DFT results

a free-standing (001) film of 8 cation layers cut from polar orthorhombic (Pca21) HfO2, polar axis c, with 1 × (F⁻ added on the positive face and O replaced by F on the negative face) per 26 Å² cell / HSE06 on r2SCAN+rVV10 geometries (remark: not checked against measurements; the k-mesh can miss a band edge) / IP of the P+ surface 7.48 eV / ionization potential of the negatively polarized surface 8.15 eV / electron affinity of the positive polar surface 2.18 eV / electron affinity (negative polarization face) 2.85 eV / calculated VBM–CBM gap (counting any surface states) 5.30 eV
free-standing (010) slab of polar orthorhombic (Pca21) ZrO<sub>2</sub> with 12 cation layers, polar axis ∥ c, adsorbate-free / r2SCAN+rVV10 (remark: not checked against measurements; the k-mesh can miss a band edge) / E<sub>vac</sub> − E<sub>VBM</sub> averaged over both surfaces 7.38 eV / χ (mean of both faces) 3.26 eV / calculated VBM–CBM gap (counting any surface states) 4.12 eV
free-standing (110) slab of monoclinic (P21/c) Hf<sub>0.5</sub>Zr<sub>0.5</sub>O<sub>2</sub> with 3 cation layers, Hf and Zr ordered on alternating planes, unpassivated / HSE06 on r2SCAN+rVV10 geometries (remark: this method missed its lab check; it may have no barrier to the lower form; only metastable; the k-mesh can miss a band edge) / IE from the bulk valence band edge (higher-E<sub>vac</sub> face) 6.64 eV / ionisation energy from the bulk band edge (face with the lower vacuum level) 6.58 eV